{"compound": "SrPdP(100) surface", "space_group": "I41md", "system": "film thickness 8.4 Å", "method": "r2SCAN+SOC", "work function Φ [eV]": 3.17}
{"compound": "CaY2Se4", "space_group": "Imma", "system": "(110) surface, 14.5 Å film", "method": "MS1", "ionization potential (IP) [eV]": 5.37}